DFT results

compound  case  functional  remark  result
alpha-cristobalite SiO₂ (101) surface, single silanol coverage 4.9 /nm²  reaction O-HfCl3* + glycol → O-HfCl2(OCH2CH2OH)* + HCl (co-reactant's ligand exchange; following O-H* + HfCl4 → O-HfCl3* + HCl; the grafted Hf is bonded to one O and one OH of the surface), A = 1.63 nm² per surface cell  r2SCAN+rVV10  this method missed its lab check on barriers; a lower path may exist  activation energy with respect to the adsorbed reactant 0.81 eV; apparent barrier referenced to separated reactants -0.79 eV; reverse barrier height with respect to the products in their adsorbed state 0.07 eV; overall activation energy, largest rise from any state to a later one, with desorption included 1.19 eV
amorphous WO₃ surface bearing 4.1 OH groups per square nanometer, a model of the native oxide on W metal  MoO2Cl2 adsorbed on a full inhibitor layer of (dimethylamino)trimethylsilane (bound by SiMe3(NMe2) + H* → SiC3H9* + C2H7N; 2.7 per nm²), less one molecule per cell,, A = 1.46 nm² per cell  r2SCAN+rVV10  one patch of a glass that a learned potential made  shortest distance from the molecule's Mo to the surface's O 2.40 angstrom; vertical distance of the precursor's Mo above the undisturbed layer's highest heavy atom 0.1 angstrom; Q_Bader(adsorbate) -0.03 e
hcp osmium  geometry optimized at the r²SCAN level  LAK  -  mean Fermi velocity v_F 8.51 ×10⁵ m/s
amorphous In-Ga-O with In:Ga = 1:1  O atom (bonded to 2 In and 1 Ga; 3.91 Å from the defect) at an O vacancy holding two H (charge 0; as two H on metals; the missing O was bonded to 1 In and 2 Ga; nearest metals Ga at 1.9 Å, Ga at 2.0 Å, In at 2.2 Å, In at 3.2 Å and Ga at 3.2 Å)  LAK on r2SCAN geometries  such values missed their lab check; a learned potential made the glass  ¹⁷O quadrupolar coupling constant C_Q 4.78 MHz
Ga dangling bond (backed by three N) with added H near the interface of SiO2 on the polar faces of Al0.25Ga0.75N  0.5 Å inside Al₀.₂₅Ga₀.₇₅N from interface 1, where its (0001) metal face meets SiO₂  HSE06  one site in one model; a lower structure may be missing; the passivant doesn't stay bonded at the defect; the defect moves or rebonds away from this site; this method missed its lab check  defect transition level (+2/0) above E_V of Al₀.₂₅Ga₀.₇₅N 1.99 eV
Hf(OEt)4 adsorbed on β-Si3N4(0001) with 6.0 F and 6.0 NH per nm²  intact molecule, surface coverage 0.67 nm^-2  RPBE-D3//r2SCAN+rVV10  not checked against measurements; counts from the monomer, though the vapour can be largely dimers  adsorption energy, negative when adsorption is favourable -0.85 eV
gas-phase dissociation Hf(OMe)3(SMe)⁻ → Hf(OMe)2(SMe) + OCH3⁻  -  ωB97M-V//ωB97X-D3(BJ)  not checked against measurements; the ion is at best metastable; a dipole-bound anion wouldn't show in this basis  D(0 K) 3.36 eV
the gas-phase dissociative electron attachment e⁻ + AlCl(OSiH3) → Al(OSiH3) + Cl⁻  -  PBE0-D3(BJ)//ωB97X-D3(BJ)  not checked against measurements  thermochemical threshold at 0 K -0.45 eV